Calculated properties

Task: estimate the PBE result for the (11-20) surface of NaNbO3 (space group R3c) (8.2 Å film) (remark: doubtful: it includes the strain energy of another functional's geometry).
Answer: γ_surf 0.97 J m⁻²